| compound | symmetry | system | method | remark | result |
|---|---|---|---|---|---|
| (1 1 0)-oriented Al1 La2 Mg1 surface | P4/mmm, tetragonal | d_slab = 8.0 Å | DFT (PBEsol) | doubtful: the cells may differ in a second way, such as a distortion that only some of them made, so their differences needn't come from the stated change | density of states within about 0.2 eV of the Fermi level 1.183 states/eV per atom |
| β-CoGa | - | Ca atom occupying a Ga lattice site, x_Ca = 25% | MS1 | - | density of states within about 0.4 eV of the Fermi level 0.361 states/eV per atom |
| Ti4Co5Ir3 | Pm | - | DFT (PBEsol) | - | mean distance from Ir to its 12 nearest neighbours 2.619 Å; mean distance from Co to its 12 nearest neighbours 2.607 Å |
| Hf1 Se1 Te1 | Cm, monoclinic | free-standing 2D crystal, 2-layer slab | vdW-DF-cx | - | computed band gap 0.0 eV |
| Ga1 Hf6 Sb2 | P-62m, hexagonal | - | DFT (PBEsol) | - | volume 21 Å³ per atom |
| Nb1 S8 Sn3 | - | neutral Nb-on-Sn antisite (site 1 of 2) in a sheet, 36-atom host supercell, chemical potentials taken from the elemental phases | DFT (PBEsol) | - | formation energy -1.9 eV |
| CsIF6 | R-3 | (11-20) surface, 16.2 Å film | r²SCAN+SOC | - | ionization energy 7.6 eV |
| PtSTe | Cm | - | rVV10 | - | formation energy -0.3 eV per atom |
| cubic perovskite SrTiO3 | - | Zr atom occupying a Sr lattice site, x_Zr = 12.5% | r2SCAN meta-GGA | doubtful: the moment doesn't fit the electron count, so bands are partly filled on this k-mesh | net spin moment of the cell 0.667 μB; largest spin moment on one atom 0.390 μB |
| Au1 Pd4 Sc5 | P4/mmm, tetragonal | neutral missing Pd atom (site 1 of 2), 40-atom simulation cell | r2SCAN meta-GGA | - | density of states within about 0.4 eV of the Fermi level 0.667 states/eV per atom |
| BaSr3S4 | P4/mmm | - | BEEF-vdW | - | hole mass (harmonic mean over directions) 0.584 m_e |
| Co1 Ir1 | I4_1/amd, tetragonal | - | PET-OMat-S (machine-learned potential) | - | formation energy 0.0 eV per atom |